Computed values

We ran r2SCAN+rVV10 on the reaction SiMe3(NEt2) → SiMe3* + NEt2* (SiMe3(NEt2) = (diethylamino)trimethylsilane) on clean Cu(111) (in-plane cell area 0.88 nm²) (remark: crowded by its periodic images) and found that its atoms-in-molecules (AIM) charge of the reacting Cu atom at the transition state is 0.22 e, its atoms-in-molecules (AIM) charge of the reacting Si atom at the transition state is 2.32 e and its atoms-in-molecules (AIM) charge of the reacting N atom at the transition state is -1.12 e.